First-principles data

At the rev-vdW-DF2 level, a Ba2PtGa(11-20) slab (R3m) (9.0 Å thick film) (remark: doubtful: it includes the strain energy of another functional's geometry) shows a surface energy σ of 0.5 J/m2.

At the PBEsol level, a TiSnS4(001) slab (P21/c) (6.1 Å thick film) shows a surface energy σ of -0.1 J/m2.

According to r2SCAN, an Y6As5Bi(010) slab (C2/m) (18.6 Å thick film) has a surface energy σ of 1.5 J/m2.

According to SevenNet-l3i5 (machine-learned potential), a Ga2AsBi(110) slab (I-42d) (19.1 Å thick film) has a surface energy σ of 0.4 J/m2.

According to r2SCAN, the (100) surface of TiMnSb (Pnma) (13.4 Å film) (remark: doubtful) has a surface energy σ of 1.2 J/m2.

According to HSE06, a Ti2Pt2Pd(100) slab (P4/mbm) (3.6 Å thick film) (remark: doubtful: it includes the strain energy of another functional's geometry) has a surface energy σ of 1.9 J/m2.

At the HSE06 level, a RaMg2S3(010) slab (Immm) (7.8 Å thick film) shows a surface energy σ of 0.5 J/m2.

At the LDA level, an YRhNiB2C(100) slab (I-4m2) (7.2 Å thick film) (remark: doubtful: it includes the strain energy of another functional's geometry) shows a surface energy σ of 2.6 J/m2.

Experiment gives ZnSe (F-43m) a surface energy of 0.6 J/m² ((110) face, fracture energy, fracture experiments). At the PET-MAD-S 1.6 (machine-learned potential) level, a (11-20) slab of ZnSe (zinc(II) selenide) (R3m) (8.0 Å thick film) shows a surface energy σ of 0.4 J/m2.

At the r2SCAN level, a Rb2PdBr4Cl2(101) slab (I4/mmm) (11.8 Å thick film) shows a surface energy σ of 0.1 J/m2.

According to r2SCAN, a (010) slab of YbBr2 (ytterbium(II) bromide) (Pbca) (13.5 Å thick film) has a surface energy σ of 0.4 J/m2.

At the SG4 level, the (100) surface of TiCuSb (I4/mmm) (11.6 Å film) (remark: doubtful: it includes the strain energy of another functional's geometry) shows a surface energy σ of 1.5 J/m2.

At the PBEsol level, a Ba2MgSn6(11-20) slab (P-3m1) (13.9 Å thick film) shows a surface energy σ of 0.6 J/m2.

At the EAM (force field) level, a TiWMoAl(110) slab (F-43m) (6.6 Å thick film) shows a surface energy σ of 1.6 J/m2.

According to r2SCAN+D3(BJ)-ATM, a beta-zirconium monosilicide(100) slab (7.5 Å thick film) has a surface energy σ of 2.6 J/m2.

At the r2SCAN+rVV10 level, a Mn2ZnGa(110) slab (Fm-3m) (8.3 Å thick film) shows a surface energy σ of 1.5 J/m2.